Computed values

crystal  symmetry  case  method  nuclear quadrupole coupling constant of ⁸⁷Sr [MHz]  Voronoi spin population of the atom [electrons]
monoclinic hafnium oxide  P2$_{1}$/c, #14  Cu$_{\mathrm{i}}$–Sr$_{\mathrm{Hf}}$ pair, charge 0, spin 1/2, about C1 symmetry, nucleus: Sr with 7 O at 2.27 to 2.48 Å, part of the defect, 3.04 Å from the atom with the most spin  r2SCAN on HSE06 geometries  50.1  -0.001